{"formula": "third intermediate in the aqueous cleavage of the Ti-O bond of Ti(OH)3-OTi(OH)3 (a cluster model of TiO2) by H2PO4⁻", "case": "3 further explicit waters, etchant at 1 mol/L, a path on which the metal first binds the new group; at this point: with the bond whole and a new group other than water on the metal", "xc": "ωB97M-V/SMD//B3LYP-D4", "bond order (Wiberg) of the Ti–O linkage to the departing fragment": 0.26, "IAO net charge q(Ti) of the central atom [e]": 1.47, "q_IAO(leaving O) [e]": -0.79}